DFT results

formula; symmetry; method; volume [Å³/atom]
monoclinic Ge2Sb2SeTe4; Cm; MACE-MPA-0 (machine-learned potential); 32
monoclinic Ga5AlN4P2; Cm; PBE; 14